We ran HSE06 on strontium orthostannate in Cmce, orthorhombic ((100) in-plane biaxial strain of -2%) and found that its lowest optical-branch frequency at the BZ center (negative for an imaginary mode) is -33.51 cm⁻¹. When Ti2GaP in Cmcm (on the lattice of Zr2GaP) is calculated with r²SCAN, the lowest optical-branch frequency at the BZ center (negative for an imaginary mode) is 77.40 cm⁻¹. We ran SevenNet-0 (machine-learned potential) on Ni2Pt2Cr in C2/m, monoclinic (lattice parameters set to WPt2Ni2 values) (remark: doubtful: it relaxed to a cell whose proportions differ from the given one's by over 8%) and found that its lowest optical-branch frequency at the BZ center (negative for an imaginary mode) is 97.44 cm⁻¹. We ran GAM on CoCrTa2 in Fm-3m, cubic and found that its lowest optical-branch frequency at the BZ center (negative for an imaginary mode) is 167.9 cm⁻¹. When L21 SnPd2Hf is calculated with SevenNet-l3i5 (machine-learned potential), the lowest optical-branch frequency at the BZ center (negative for an imaginary mode) is 57.29 cm⁻¹. We ran r²SCAN on Pd2Tl3 in P-3m1 (-2.4% biaxial strain in the (10-10) plane, other dimensions held) and found that its lowest optical-branch frequency at the BZ center (negative for an imaginary mode) is 60.76 cm⁻¹. We ran HSE06 on AlAgAu2 in Immm, orthorhombic and found that its lowest optical-branch frequency at the BZ center (negative for an imaginary mode) is 76.53 cm⁻¹. We ran SevenNet-0 (machine-learned potential) on Ga2Pb3O6 in I4/mmm, tetragonal and found that its lowest optical-branch frequency at the BZ center (negative for an imaginary mode) is -99.79 cm⁻¹. When AlGa4Sb2As3 in R3m, rhombohedral is calculated with PET-OMat-S (machine-learned potential), the lowest optical-branch frequency at the BZ center (negative for an imaginary mode) is 37.28 cm⁻¹, the isotropic average of the lattice thermal conductivity tensor at room temperature is 15.16 W/m·K, the κ_L (⊥ c, 300 K) is 17.16 W/m·K, the κ_L along the c axis at room temperature is 11.15 W/m·K and the average κ_L at room temperature (isotopically pure) is 15.40 W/m·K. We ran PET-OMat-S (machine-learned potential) on Sr2CaGaN3 in P4/mmm (+1.8% shear strain between [110] and [001]) and found that its lowest optical-branch frequency at the BZ center (negative for an imaginary mode) is 36.99 cm⁻¹. When InAuTe4 in C2/m, monoclinic (ε_biax = +3% in the (001) plane, all other strains zero) is calculated with PBEsol, the lowest optical-branch frequency at the BZ center (negative for an imaginary mode) is -61.40 cm⁻¹. When AgLaMg4 in P4/mmm, tetragonal is calculated with MACE-MPA-0 (machine-learned potential), the lowest optical-branch frequency at the BZ center (negative for an imaginary mode) is 56.83 cm⁻¹. We ran r²SCAN on Mo5V3 in P4/mmm, tetragonal ((001) in-plane biaxial strain of -1%) and found that its lowest optical-branch frequency at the BZ center (negative for an imaginary mode) is 70.56 cm⁻¹. We ran PBEsol on NbTaSc2Se8 in C2, monoclinic and found that its lowest optical-branch frequency at the BZ center (negative for an imaginary mode) is 44.86 cm⁻¹. When VCrPt4 in Pmmm (-3% uniaxial strain along [010]) is calculated with r²SCAN (remark: doubtful), the lowest optical-branch frequency at the BZ center (negative for an imaginary mode) is 68.25 cm⁻¹. When Ga3InSbAs3 in Amm2, orthorhombic is calculated with r²SCAN, the lowest optical-branch frequency at the BZ center (negative for an imaginary mode) is 48.77 cm⁻¹.